Calculated properties

MACE-MPA-0 (machine-learned potential) predicts that Bi2Cs2CuKRb2 (R-3m, rhombohedral) has an enthalpy of formation of -0.27 eV/atom.

PBEsol gives the tantalum tungsten nitride TaWN2 (P-6m2, hexagonal) a volume of 10.4 Å³ per atom.

r2SCAN predicts that AsGa5InN5 (P3m1, trigonal) has an electronic DOS in a window of about ±0.4 eV centered on the Fermi energy of 0.093 states/eV per atom.

HSE06 gives Sr3Hf2S7 (I4/mmm) (on the lattice of Ba3Hf2S7) a calculated minimum direct band gap of 1.923 eV and a hole effective mass (harmonic mean over directions) of 0.750 m_e.